Computed values

According to optB88-vdW//rev-vdW-DF2, adsorbed N2H4 on a ruthenium (10-15) surface already covered with 1.8 ethylbenzene molecules per square nanometer (1.69 nm² cell, PhEt: ethylbenzene) (remark: the same calculation in rev-vdW-DF2 missed its lab check on clean surfaces) has an adsorption energy (negative values indicate binding) of -1.43 eV.

According to LDA, wurtzite-structure AlN containing 16.7 at.% calcium and 16.7 at.% zirconium relative to total cations (ε = -2% (biaxial), (0001) film, Al32Ca8Zr8N48 SQS supercell, collective wurtzite-to-wurtzite inversion via the layered-hexagonal geometry) (remark: the same calculation in r2SCAN+rVV10 missed its lab check; real films switch at far lower fields) has an intrinsic coercive field from max. dE/dP along the path, forward switching of 33.2 MV/cm and an intrinsic switching field from the maximum slope of the energy path, backward of 34.3 MV/cm.

According to DD-r²SCAN, Al on Si's site next to As on Si's site in α-quartz SiO2 in P3221 (net spin 1 μB at charge +1 and 0 μB at charge 0) (remark: such values missed their lab check) has a FWHM at 0 K of the luminescence from electron capture by a centre of charge +1 of 0.80 eV.

At the ωB97X-D3(BJ) level, the encounter complex for gas-phase conversion of HfH2F2 and BH3 into HfH3F and BH2F by ligand exchange (singlet state) shows a relative entropy at 298 K and 1 bar (vs. separated reactants) of -142.2 J/(mol K), a r_Hf–B (extra reactant–reactant bond) of 2.30 Å, a Mayer bond order (MBO) of the additional Hf–B bond linking the reactants of 0.53, a r_Hf–H (extra reactant–reactant bond) of 2.13 Å, a Mayer bond order (MBO) of the additional Hf–H bond linking the reactants of 0.27 and a r_H–B (extra reactant–reactant bond) of 1.25 Å.

At the HSE06 ΔSCF on r²SCAN+rVV10 geometries level, a surface Al atom (bonded to 3 O and F, and to F of the adsorbate; 3.2 Å below the adsorbate-free surface's top heavy atom) beside reacted F2 (split into 2 × F (on Al)) on amorphous Al2O3 with 7.2 F per nm² (coverage 0.90 per nm²) (remark: its lab check passed, but had no case like this; one small patch, and a learned potential made the glass; the surface is metastable, as it has a lower form; other products may be lower) shows an Al 2p3/2 BE shift from the substrate signal of 0.93 eV.

According to PBEsol ΔSCF on r²SCAN+rVV10 geometries, a C atom (bonded to 3 H and C; C-C 1.52 Å) of intact adsorbed Hf(OEt)4 on clean Mo(110) (θ = 0.65 nm⁻²) (remark: not checked against measurements; a charge-transfer final state, so the main line may lie higher) has a core-level C 1s binding-energy shift (relative to C bonded to 3 H and C in gaseous Hf(OEt)4, 1.52 Å from its heavy neighbour, after adding the adsorbate-free surface's work function) of -0.88 eV.

At the HSE06 on r²SCAN geometries level, an O atom (bonded to 1 Ga and 2 Zn; 1.66 Å from the defect) at interstitial H (charge +1; as a hydroxyl; nearest metals Ga at 2.4 Å, Zn at 2.5 Å, Ga at 2.5 Å, Ga at 2.6 Å and Zn at 3.3 Å) in amorphous ternary oxide containing gallium and zinc in a mole ratio of 2 to 1 (remark: such values missed their lab check; a learned potential made the glass; the sign means little, as η is near 1) shows a ¹⁷O C_Q of -3.90 MHz.

According to r²SCAN, the (Hf_Ga–Zn_Ga) defect complex in β-gallium oxide in C2/m, No. 12 (charge 0, on the Ga site with 6 O at 1.94 to 2.07 Å, atom: Zn with 6 O at 1.99 to 2.29 Å, part of the defect) has a net Bader charge on Zn in the ground state of 1.38 e.

At the HSE06 level, an N dangling bond (backed by two Si) near the interface of Si3N4 on the polar faces of GaN (N-face (000-1) GaN/a-Si3N4 interface 2, 1.8 Å into the Si3N4) (remark: one site in one model; this method missed its lab check) shows a 0/-1 trap level above the GaN valence band edge of 1.43 eV.

At the TASK level, missing O atom near the interface of a SiO2 film on GaN(1-100) (d = 3.9 Å from interface 1 into a-SiO2, local coordination 2 × Si) (remark: one site in one model; a metastable level in HSE06; the same calculation in HSE06 missed its lab check) shows a +2/+1 trap level above the GaN valence band edge of 1.07 eV and a +1/0 trap level above the GaN valence band edge of 0.03 eV.

According to r²SCAN+rVV10, an isolated AlN(0001) slab of 6 cation planes built from the P6_3mc wurtzite phase (2×2 cell, with 1 × (F⁻ added on the positive face and H⁺ added on the negative face) per 33 Å² cell, faces named by its polarization as cut) (remark: not checked against measurements; the film left that phase as it relaxed, and what it became depends on the search) has a mean cation–anion bond length in cation layer 1 (numbered from the positively polarized face) of 1.837 Å, a mean cation–anion bond length in cation layer 2 (numbered from the positively polarized face) of 1.875 Å, a mean cation–anion bond length in cation layer 3 (numbered from the positively polarized face) of 1.878 Å, a mean cation–anion bond length in cation layer 4 (numbered from the positively polarized face) of 1.877 Å, a mean cation–anion bond length in cation layer 5 (numbered from the positively polarized face) of 1.871 Å and a mean cation–anion bond length in cation layer 6 (numbered from the positively polarized face) of 1.853 Å.

According to r²SCAN on HSE06 geometries, Ru on Ga's site in wurtzite GaN in P63mc (charge -1, spin 2, about Cs symmetry, nucleus: Ga with 4 N at 1.90 to 1.96 Å, 3.24 Å from the atom with the most spin, mean of 2 alike) (remark: the ground state is unsure) has a ⁶⁹Ga quadrupole coupling constant of -10.5 MHz and a site spin magnetisation (Voronoi-cell integration) of 0.009 electrons.